DFT results

Within r2SCAN, Fe2Ru2Ir5 [C2/m] is found to have a magnetic moment of 0.00 μB/atom.